Cd2HgZnS4 in P3m1, P3m1 order with 10% unlike pairs by PET-OMat-S (machine-learned potential) -> energy relative to the P3m1 ordering with 40% unlike pairs -0.679 meV per atom
Mg2CdZnO4 in P3m1, ordered, space group P3m1, 10% unlike pairs by MACE-MPA-0 (machine-learned potential) -> energy relative to the P3m1 ordering with 40% unlike pairs 6.721 meV per atom
Cd4SSe2Te in P3m1, ordered, space group P3m1, 30% unlike pairs by PW91 (remark: doubtful: it includes the strain energy of another functional's geometry) -> energy relative to the P3m1 ordering with 40% unlike pairs 0.086 meV per atom
In2GaAlN4 in P3m1, ordered, space group P3m1, 10% unlike pairs by GGA-PBEsol (remark: doubtful: it includes the strain energy of another functional's geometry) -> energy relative to the P3m1 ordering with 40% unlike pairs 1.215 meV per atom
Cd4S2SeTe in P3m1, ordered, space group P3m1, 20% unlike pairs by GGA-PBEsol -> energy relative to the P3m1 ordering with 40% unlike pairs -1.722 meV per atom
MgCdZn2O4 in P3m1, P3m1 order with 20% unlike pairs by SevenNet-0 (machine-learned potential) -> energy relative to the P3m1 ordering with 40% unlike pairs 2.131 meV per atom
Sc2InGaN4 in P3m1, ordered, space group P3m1, 20% unlike pairs by PET-OMat-S (machine-learned potential) -> energy relative to the P3m1 ordering with 40% unlike pairs -3.689 meV per atom
NbMoSe2S2 in P-6m2 by r2SCAN+D3(BJ)-ATM+SOC (remark: doubtful: it includes the strain energy of another functional's geometry) -> energy relative to the P3m1 ordering with 40% unlike pairs 3.433 meV per atom
InGaAl2P4 in P3m1, ordered, space group P3m1, 20% unlike pairs by GGA-PBEsol -> energy relative to the P3m1 ordering with 40% unlike pairs 1.279 meV per atom
InY2AlN4 in P3m1, P3m1 order with 30% unlike pairs by MACE-MPA-0 (machine-learned potential) -> energy relative to the P3m1 ordering with 40% unlike pairs 20.10 meV per atom
Hg2MgZnS4 in P3m1, ordered, space group P3m1, 20% unlike pairs by GGA-PBEsol -> energy relative to the P3m1 ordering with 40% unlike pairs -1.448 meV per atom
Ga2TeSe in P3m1, P3m1 order with 10% unlike pairs by PBEsol+D3 (remark: doubtful: it includes the strain energy of another functional's geometry) -> energy relative to the P3m1 ordering with 40% unlike pairs 0.804 meV per atom
TaNbMo2C2 in P3m1, ordered, space group P3m1, 30% unlike pairs by AM05 (remark: doubtful: it includes the strain energy of another functional's geometry) -> energy relative to the P3m1 ordering with 40% unlike pairs 4.459 meV per atom
SnSSe in P3m1, P3m1 order with 20% unlike pairs by PET-OMat-S+D3(BJ) (machine-learned potential) -> energy relative to the P3m1 ordering with 40% unlike pairs -0.206 meV per atom
TaNb2WC2 in P3m1, ordered, space group P3m1, 10% unlike pairs by optB86b-vdW (remark: doubtful: it includes the strain energy of another functional's geometry) -> energy relative to the P3m1 ordering with 40% unlike pairs 17.94 meV per atom
Sn2S2SeTe in P3m1, P3m1 order with 30% unlike pairs by PET-OMAD-S (machine-learned potential) (remark: doubtful: it includes the strain energy of another functional's geometry) -> energy relative to the P3m1 ordering with 40% unlike pairs 0.136 meV per atom
TaNbSi2C4 in P3m1, ordered, space group P3m1, 20% unlike pairs by LDA (remark: doubtful: it includes the strain energy of another functional's geometry) -> energy relative to the P3m1 ordering with 40% unlike pairs -91.26 meV per atom
Ga2InAlP4 in P3m1, ordered, space group P3m1, 10% unlike pairs by PBE+D4 (remark: doubtful: it includes the strain energy of another functional's geometry) -> energy relative to the P3m1 ordering with 40% unlike pairs -2.307 meV per atom